Computed values

- the gas-phase ion-pair formation e⁻ + BFBr → BF⁺ + Br⁻ + e⁻: ωB97M-V//ωB97X-D3(BJ) (remark: not checked against measurements) thermodynamic threshold energy at 0 K 9.76 eV
- a free-standing (001) film of 6 cation layers cut from monoclinic (P21/c) ZrO2, with 1 H2O taken up on each face per 27 Å² cell: LDA on r²SCAN+rVV10 geometries (remark: the same calculation in r2SCAN+rVV10 missed its lab check) surface energy (mean of both faces, relative to the crystal and free H2O at 0 K) 0.4 J/m^2, [E(slab + n H2O) − E(bare slab) − n E(H2O)]/n -2.485 eV
- gaseous CF3COOH⁺, doublet, cation of: trifluoroacetic acid: ωB97X-D3(BJ) Hirshfeld charge q(F) per atom 0.04 e, least positive carbon partial atomic charge (Hirshfeld) 0.30 e, most positive Hirshfeld charge on a single C atom 0.33 e, net Hirshfeld charge on the OH fragment 0.25 e, partial charge (Hirshfeld) of the O not bound to any H 0.01 e, min. Hirshfeld spin on one F atom 0.04
- bare Ru(0001), reaction C7H5O* + H2O → benzaldehyde + OH* at a full inhibitor layer of benzaldehyde (bound by benzaldehyde → C7H5O* + ½ H2; 2.5 per nm²), 1.57 nm² cell: RPBE//r²SCAN+rVV10 (remark: r2SCAN+rVV10 missed its lab check on layers' densities and losses; includes a rearrangement of the surface) activation barrier relative to the adsorbed state 1.27 eV
- HCO(ads) → CH(ads) + O(ads) on Si-terminated NbSi2(10-12): RPBE//rev-vdW-DF2 (remark: not checked against measurements; the surface itself rearranges) surface reaction energy ΔE, each adsorbate in its own cell -1.78 eV
- the gas-phase reaction MoO2 → MoO + O: a collision-limit estimate on ωB97M-V//PBE0-D3(BJ) with Lindemann falloff (remark: not checked against measurements) log10 of the upper limit to the rate constant in s⁻¹ at 300 °C in 100 Pa of N2 -45.7
- amorphous indium gallium zinc oxide with an atomic ratio of In:Ga:Zn = 5:1:6, O atom (bonded to 1 In, 1 Ga and 2 Zn; 3.45 Å from the defect) at interstitial H (charge -1; as a hydroxyl; nearest metals Zn at 2.4 Å, Zn at 2.5 Å, In at 2.7 Å, Zn at 2.9 Å and Zn at 3.3 Å): LAK on r²SCAN geometries (remark: such values missed their lab check; a learned potential made the glass; it may ionize in a larger cell; metals trap two of the electrons, and in HSE06 such forms are almost never as stable as charge +1; the sign means little, as η is near 1) ¹⁷O quadrupolar coupling constant C_Q -1.62 MHz
- amorphous Si3N4 with 4.3 NH2 and 4.3 NH per nm², reaction Mo(CO)6 → Mo(CO)5* + CO at a full inhibitor layer of benzenethiol (bound by PhSH + NH2* → C6H5S* + NH3; 3.4 per nm²), less one molecule per cell,, 1.16 nm² cell: rev-vdW-DF2//r²SCAN+rVV10 (remark: not checked against measurements; its edge-sharing tetrahedra may be unusually reactive; one patch of a glass that a learned potential made; the slab has a lower form) reaction energy to the adsorbed products, relative to the separated reactants 0.26 eV, reaction energy between isolated reactants and isolated products 0.37 eV
- clean Mo(110) surface, C atom (bonded to H, 2 C and Ru; one of 5 alike) of intact adsorbed RuCpEt(CO)2, adsorbed at an areal density of 0.89/nm²: r²SCAN ΔSCF on r²SCAN+rVV10 geometries (remark: not checked against measurements) core-level C 1s binding-energy shift (relative to C bonded to H, 2 C and Ru in gaseous RuCpEt(CO)2, after adding the adsorbate-free surface's work function) -1.40 eV, initial-state part of the C 1s shift (relative to C bonded to H, 2 C and Ru in gaseous RuCpEt(CO)2, after adding the adsorbate-free surface's work function) 0.76 eV, final-state (screening) part of the C 1s shift (relative to C bonded to H, 2 C and Ru in gaseous RuCpEt(CO)2, after adding the adsorbate-free surface's work function) -2.16 eV
- gaseous SnCl3(OtBu)⁺, doublet, cation of: (tert-butoxo)trichlorotin: ωB97X-D3(BJ) (remark: the ion is at best metastable) maximum Hirshfeld spin population on a single Cl atom 0.01, Hirshfeld α − β electron population of the tBuO ligand 0.98
- m-HfO2(-111) surface with mixed hydroxylation, 2.3 bridging and 2.3 terminal OH per nm², reaction Mo(CO)6 → Mo(CO)5* + CO (neutral ligand's displacement), lateral cell area of 1.31 nm²: transition-state theory on ωB97M-V//r²SCAN+rVV10 (remark: not checked against measurements; the barrier may be largely the molecule's release from another site) log10 of the reaction rate per free site in s⁻¹ from the gas at 1 Torr and 100 °C -4.4, log10 of the reaction rate per free site in s⁻¹ from the gas at 1 Torr and 200 °C -3.4, log10 of the reaction rate per free site in s⁻¹ from the gas at 1 Torr and 300 °C -2.7, log10 of the reaction rate per free site in s⁻¹ from the gas at 1 Torr and 400 °C -2.2
- the gas-phase dissociative electron attachment e⁻ + nPrSH → C2H5⁻ + CH2SH, parent molecule: 1-propanethiol: ωB97M-V//ωB97X-D3(BJ) (remark: not checked against measurements) thermodynamic threshold energy at 0 K 3.73 eV